Within HSE06, Mg2SeS (#122) is found to have a calculated bandgap of 3.96 eV.

β-PbO2 (#136) was studied in HSE06, where its calculated bandgap equals 0.00 eV. When it is measured, the optical gap is 1.7 eV (β).

Cs2Zn(CO3)2 (#166) was studied in HSE06, where its calculated bandgap equals 5.24 eV.

K3Al4(PO4)2F9 (#11) was studied in HSE06, where its calculated bandgap equals 7.55 eV.